{"compound": "SrAg6Sn2", "space_group": "P4/mmm", "system": "Pb_Ag (14-fold site), 1 of 24 replaced", "method": "HSE06 hybrid DFT", "DOS within ~0.4 eV of EF [states/eV per atom]": 0.251}